Simulation summary

Compound	Space group	Case	Method	Remark	Result
Ta₂NbCN₂	P3m1, No. 156	Mo_Nb, 1 in 4	r²SCAN	-	ΔE_sub 0.44 eV
FeRh₄ZnIn₂	P4/mmm, No. 123	-	MACE-MPA-0 (machine-learned potential)	-	elastic modulus C44 88.09 GPa; Poisson's ratio ν_H in the Hill approximation 0.344
La₄Cu₂O	I4/mmm, No. 139	(100) surface plane, 9.8 Å film	BLYP	-	WF 1.17 eV
LaIrCoP₂	I4̄m2, No. 119	As_P, 25% As	HSE	-	near-Fermi-level density of states (DOS, window half-width ≈ 0.4 eV) 0.330 states/eV per atom
Co₃Cu₂Al₈	Cmmm, No. 65	Rh_Co (8-fold site), 1 in 6	HSE	-	ΔE_sub -1.97 eV
VIrRh2	P4/mmm	neutral V vacancy, 32-atom cell, from the pure elements	rev-vdW-DF2	doubtful: it includes the strain energy of another functional's geometry	energy of formation 3.47 eV
Zn₅CdB₂P₂O₁₄	P1, No. 1	-	GGA-PBEsol	-	electron effective mass 0.44 m₀
Ba₂Ag₂Se₃	P1̄, No. 2	Ag_Se× (4-fold site), 28-atom cell, from the pure elements	optB88-vdW	doubtful: it includes the strain energy of another functional's geometry	energy of formation 3.31 eV
ScSH	P-6m2	-	r²SCAN	-	theoretical minimum direct band gap 1.228 eV
Ti₂Pt₃Cu₃	R32, No. 155	(101̄0) surface plane, 6.1 Å film	r²SCAN	-	surface energy γ 1.97 J/m^2
LiUN₂	I4₁/amd, No. 141	(001) surface plane, 11.0 Å film	PBEsol+SOC	doubtful	near-Fermi-level density of states (DOS, window half-width ≈ 0.2 eV) 1.249 states/eV per atom; largest single-site spin moment (m_max) 0.674 μ_B; magnitude of the largest atomic orbital magnetic moment 0.684 μ_B
YInO3	P63cm	Dy substituting for Y (site 2 of 2), 1 in 6	GGA-PBEsol	-	a 6.270 Å; c 12.23 Å; average distance from the dopant site to its 7 nearest neighbors 2.347 Å; ΔV_atom/V_atom 0.084 %